Calculations on half-Heusler FeZrTe with DFT-r2SCAN yield an rms atomic displacement of iron per Cartesian direction at 0 K of 0.038 angstrom, an rms atomic displacement of zirconium per Cartesian direction at 0 K of 0.034 angstrom and an rms atomic displacement of tellurium per Cartesian direction at 0 K of 0.031 angstrom.
Calculations on BaCo2Si2O7 in #15 with r2SCAN+U yield an rms atomic displacement of barium per Cartesian direction at 0 K of 0.039 angstrom, an rms atomic displacement of cobalt per Cartesian direction at 0 K of 0.044 angstrom, an rms atomic displacement of silicon per Cartesian direction at 0 K of 0.043 angstrom and an rms atomic displacement of oxygen per Cartesian direction at 0 K of 0.060 angstrom.
Calculations on BaMg5Si3 in #63 with DFT-r2SCAN yield an rms atomic displacement of barium per Cartesian direction at 0 K of 0.045 angstrom, an rms atomic displacement of magnesium per Cartesian direction at 0 K of 0.062 angstrom and an rms atomic displacement of silicon per Cartesian direction at 0 K of 0.056 angstrom.
Calculations on SrCaZnAs2 in #36 with r2SCAN+rVV10 yield an rms atomic displacement of strontium per Cartesian direction at 0 K of 0.046 angstrom, an rms atomic displacement of calcium per Cartesian direction at 0 K of 0.050 angstrom, an rms atomic displacement of zinc per Cartesian direction at 0 K of 0.048 angstrom and an rms atomic displacement of arsenic per Cartesian direction at 0 K of 0.042 angstrom.